{"formula": "monoclinic hafnium dioxide", "sg": "P21/c", "case": "nearest-neighbor Nb_{Hf}–V_{O} pair, charge 0, spin 1/2, on the O site with 4 Hf at a mean 2.20 Å, about C1 symmetry, nucleus: O with 1 Nb at 2.04 Å and 2 Hf at 2.05 to 2.11 Å, 2.04 Å from the atom with the most spin", "xc": "DD-PBE0 on HSE06 geometries", "a_iso(¹⁷O) [MHz]": 1.63, "anisotropic ¹⁷O hyperfine coupling constant b (A∥ = a + 2b) [MHz]": -5.28, "Voronoi spin population of the atom [electrons]": 0.048}
{"formula": "theta-aluminium oxide", "case": "nearest-neighbor Hf_{Al}–H_{i} pair, charge +1, spin 1/2, on the Al site with 6 O at a mean 1.93 Å, about Cs symmetry, nucleus: O with 2 Al at 1.77 to 1.82 Å and 1 Hf at 2.02 Å, 2.4 Å from the atom with the most spin, mean of 2 alike", "xc": "DD-PBE0 on HSE06 geometries", "remark": "this charge is never the stable one", "a_iso(¹⁷O) [MHz]": -44.1, "anisotropic ¹⁷O hyperfine coupling constant b (A∥ = a + 2b) [MHz]": -9.87, "¹⁷O quadrupole coupling constant [MHz]": -1.83, "Voronoi spin population of the atom [electrons]": 0.066}